Computed values

* Hg2SiGeP4 [I-4]: r2SCAN meta-GGA electron effective mass 0.09 m₀
* BaAu2P2 [P21/m]: HSE03+SOC V/N 21 Å³ per atom
* BeB₂C₂ [Pnnm, No. 58]: OFR2 E_form 0.0 eV per atom
* Co₅As [Cmmm, No. 65]: rMS-RPBEl DOS within ~0.2 eV of E_F 0.794 states/eV per atom, spin polarisation of the electronic states near the Fermi level -46.83 %, maximum atom-resolved spin moment 1.566 μ_B
* NbS₂F₂ [P1̄, No. 2], under 4 GPa: rVV10 wavenumber of the lowest-lying optical phonon at the Brillouin zone centre (negative if imaginary) 126.9 cm⁻¹
* Y₄NbV₃Si₄ [I4̄2m, No. 121], in the unit cell of Sc₄NbV₃Si₄: DFT (PBEsol) (remark: doubtful: two programs disagree under PBEsol) DOS within ~0.4 eV of E_F 0.820 states/eV per atom
* BaFeRhP₂ [I4̄m2, No. 119]: DFT (PBEsol) V/N 18 Å³ per atom
* TaCu₂ [P6/mmm, No. 191]: EAM (force field) C44 35.50 GPa, VRH Poisson's ratio 0.331, longitudinal acoustic velocity (polycrystalline average) 4.088 km/s, polycrystalline shear wave velocity 2.057 km/s, Debye temperature Θ_D from the average sound velocity 286.9 K